With HSE06+BSE, we obtain for Rb2NaInCl4 (space group P2/m, No. 10) a BSE refractive index at 589 nm of 2.029.
With HSE06+D3(BJ), we obtain for InSnTe3 (space group P-31m, No. 162) a calculated energy gap of 0.40 eV.
With SCAN, we obtain for Mo3TiC2Sn2 (space group P3m1, No. 156) (remark: doubtful: it includes the strain energy of another functional's geometry) a formation energy of -0.21 eV/atom.
Calculations on Ti2VSi2Ge (space group Cmmm, No. 65) with MACE-MPA-0 (machine-learned potential) yield a mean atomic volume of 14.6 Å3/atom.